First-principles data

crystal; theory; remark; formation enthalpy [eV atom⁻¹]; observed
protoenstatite (magnesium metasilicate); WC; doubtful: it includes the strain energy of another functional's geometry; -2.85; formation enthalpy -3086.2 kJ/mol for Mg2Si2O6 (protoenstatite, 298 K)